Within OFR2, a (10-10) slab of AgGa2Pd2Sc (space group P-3m1) (7.6 Å slab) is found to have an electron work function of 4.5 eV.
Within LDA, a (11-20) film of NiSn (about 14 Å thick, with Ge for the outermost Sn) is found to have an electron work function of 4.5 eV.
The (001) surface of Ca8PN4 (space group F-43m) (5.2 Å film) was studied in HSE06 (remark: doubtful), where its electron work function equals 2.2 eV.
The (10-11) surface of Ta7V6 (space group R-3m) (8.6 Å film) was studied in HSE06, where its electron work function equals 4.1 eV.
A (100) film of AgNiZn4 (film thickness ca. 13 Å, Miller indices {001} in the underlying tetragonal lattice, Cu substitution at the outermost Zn positions) was studied in HSE06, where its electron work function equals 4.4 eV.
The (110) surface of Nb3Ag2 (space group I4/mmm) (7.1 Å film) was studied in r²SCAN, where its electron work function equals 4.4 eV.
Within r²SCAN, a (0 0 1) slab of S2Se2V5 (space group C2/m) (12.9 Å slab) is found to have an electron work function of 3.7 eV.
Within vdW-DF3-opt2, the (100) surface of TiTa2W2Mo4 (space group C2/m) (12.8 Å film) is found to have an electron work function of 4.5 eV.
Within PBEsol, a neutral Te vacancy defect in a sheet of S4TeZr (36-site supercell) (remark: doubtful) is found to have an electron work function of 6.4 eV.
The (110) surface of Zr2TiNb2N5 (space group I4mm) (8.8 Å film) was studied in HSE06, where its electron work function equals 2.6 eV.
A (1 0 0) slab of Ag4Al3 (space group Immm) (4.6 Å slab) was studied in PBEsol, where its electron work function equals 4.4 eV.
A (11-20) slab of PdRh (space group P3m1) (8.1 Å slab) was studied in rev-vdW-DF2, where its electron work function equals 5.0 eV.
The (111) surface of L12 MnPd3 (space group Pm-3m) (4.4 Å film) was studied in HSE06, where its electron work function equals 4.8 eV.
A (1 0 0) slab of CaLa2Pt2 (space group P4/mbm) (11.9 Å slab) was studied in PBEsol, where its electron work function equals 2.8 eV.
A (11-20) slab of AuBiPdSn (space group P3m1) (4.3 Å slab) was studied in r²SCAN, where its electron work function equals 4.0 eV.
A (10-10) slab of Ag6BaSr2 (space group P6/mmm) (14.2 Å slab) was studied in LDA, where its electron work function equals 3.2 eV.
Within r²SCAN, a (1 1 0) slab of Ru2TaTi3 (space group P4/mmm) (8.6 Å slab) is found to have an electron work function of 4.4 eV.
Within HSEsol, a (0 0 1) slab of Ca2N2Rh (space group I4/mmm) (6.1 Å slab) is found to have an electron work function of 2.4 eV.
A (10-10) slab of AlCo4W (space group P-3m1) (12.0 Å slab) was studied in PBEsol, where its electron work function equals 4.5 eV.
A (1 0 1) slab of Ru5YZr4 (space group P4/mmm) (9.6 Å slab) was studied in r²SCAN, where its electron work function equals 3.5 eV.
A (1 0 1) slab of Ag5Au (space group P4/mmm) (11.2 Å slab) was studied in HSE06, where its electron work function equals 4.2 eV.
A (1 1 0) slab of AgCu7 (space group P4/mmm) (9.2 Å slab) was studied in r2SCAN+D3(BJ), where its electron work function equals 4.4 eV.
Within PBEsol, a (1 0 0) slab of In3Ti2 (space group P4/m) (10.1 Å slab) is found to have an electron work function of 4.1 eV.
Within MS-PBEl, a (010) film of IrTi (approximately 8 Å in thickness, {110}-oriented with respect to the parent tetragonal axes) is found to have an electron work function of 4.3 eV.
Within PBEsol, the (110) surface of Rh2CuAl (space group Fm-3m) (6.3 Å film) is found to have an electron work function of 5.0 eV.
A (10-10) film of Pd2Te3 (~11 Å thick, outermost Te replaced by S) was studied in HSE06, where its electron work function equals 5.6 eV.
Within r²SCAN, a (1 1 0) slab of CoIr2Pt (space group P4mm) (7.6 Å slab) (remark: doubtful) is found to have an electron work function of 5.3 eV.
A (10-10) slab of AlCu2Ti (space group P63/mmc) (3.5 Å slab) was studied in LDA, where its electron work function equals 4.1 eV.
A (11-20) slab of Ag2BaSrZn2 (space group P-3m1) (9.2 Å slab) was studied in MS1, where its electron work function equals 2.9 eV.
A (110) film of Ru3Sc4Si (roughly 9 angstroms thick, using the ordered phase's crystallographic axes, outermost ruthenium atoms replaced by osmium) was studied in r²SCAN, where its electron work function equals 4.3 eV.
A (11-20) slab of AlC2GeNb4 (space group P-6m2) (7.9 Å slab) was studied in rev-vdW-DF2, where its electron work function equals 4.1 eV.
A (0 0 1) slab of CrW (space group Imma) (17.0 Å slab) was studied in HSE06, where its electron work function equals 4.9 eV.